Calculations on the etch step (*O)2SiF(OH) + HF(g) + H2O(g) → (*O)SiF2(OH) + *OH + H2O(g) (HF breaking the Si-O back bond, with H2O as the proton's relay) on OH-covered SiO2 (0001) surface (α-quartz model) with 9.7 silanediol-type hydroxyls per nm², counted as OH (1.44 nm² supercell) with r²SCAN+rVV10 (remark: this method missed its lab check on barriers; a higher saddle may lie on the way; the saddle covers only a later part of the step) yield an activation energy from the adsorbed state of 1.34 eV and an apparent activation barrier relative to the separated reactants of 0.25 eV.

With r²SCAN+rVV10, we obtain for the reaction O-[C3H9Si]* + Ru(EtCp)2 → O-Ru(EtCp)* + [C3H9Si]EtCp (Ru(EtCp)2 = bis(ethylcyclopentadienyl)ruthenium) at a full inhibitor layer of (dimethylamino)trimethylsilane (bound by SiMe3(NMe2) + H* → SiC3H9* + C2H7N; 3.4 per nm²) on Si(100)-(2×1), with one OH and one H on each dimer, and every OH on the same side of the row (1.18 nm² cell) (remark: not checked against measurements; crowded by its periodic images; from a constrained structure, not a true saddle) an activation barrier from the adsorbed state of 6.78 eV.